Simulation summary

formula  space group  system  method  remark  result
hexagonal Hg₃STe₂  P6₃mc  -  DFT-LDA  -  calculated band gap 0.00 eV
trigonal CuPd₂In₃  P3̄m1  -  r2SCAN+rVV10  -  volume 16.9 Å³ per atom
tetragonal BaMgAu₂Ga  I4̄m2  -  PET-OMat-S (machine-learned potential)  -  shear modulus (Hill average) 15.03 GPa; Young's modulus (Hill average) 40.88 GPa; elastic constant C11 65.98 GPa; elastic constant C12 41.23 GPa; elastic constant C13 41.28 GPa; elastic constant C33 59.86 GPa
trigonal ZrMoCN  P31m  -  GGA-PBEsol  -  elastic constant C33 495.6 GPa; elastic constant C44 124.7 GPa; Poisson's ratio (Hill average) 0.313; longitudinal speed of sound in a polycrystal 7.332 km/s; transverse speed of sound in a polycrystal 3.824 km/s; elastic Debye temperature 558.3 K
orthorhombic Mg₂RuIn  Imm2  -  HSE06 hybrid DFT  doubtful: it includes the strain energy of another functional's geometry  formation energy -0.15 eV per atom
Sr2K2AsPO8  Amm2  on the lattice of Sr2Ag2AsPO8  r2SCAN meta-GGA  -  lowest optical phonon at the zone centre (negative if imaginary) -72.11 cm⁻¹; mean electronic relative permittivity 2.723; long-wavelength refractive index (mean over directions) 1.650
rhombohedral molybdenum triboride  R3̄m  -  optB88-vdW  -  formation energy -0.30 eV per atom
orthorhombic Zn₂CdSe₂Te  Cmc2₁  -  r2SCAN+D4  -  lowest optical phonon at the zone centre (negative if imaginary) 39.98 cm⁻¹; mean electronic relative permittivity 6.828; long-wavelength refractive index (mean over directions) 2.613
PbGe2SSeTe  I4mm  -  r2SCAN meta-GGA  -  lowest optical phonon at the zone centre (negative if imaginary) -115.1 cm⁻¹
trigonal Pt₃Si₂  P3̄m1  -  GGA-PBEsol  -  resistivity times mean free path, ρλ (along c) 12.29 10⁻¹⁶ Ω m²
orthorhombic SnPbSi₂O₈  Cmm2  lattice parameters set to SnGeSi₂O₈ values  HSE06 hybrid DFT  -  calculated smallest direct gap 3.830 eV
orthorhombic ordered Hg₀.₂₅Cd₀.₇₅O  Pmmm  -  GGA-PBEsol  -  lowest optical phonon at the zone centre (negative if imaginary) 71.98 cm⁻¹